1. NiSi (#62), oxygen substituting for nickel at an off-centre position, MnP type structure, 96-site supercell: DFT-r2SCAN (remark: not checked against measurements) site preference energy (by which it's more stable than O off-centre on a vacant Si site, in the Si-rich limit) 1.82 eV, site preference energy (by which it's more stable than interstitial O, in the Si-rich limit) 1.04 eV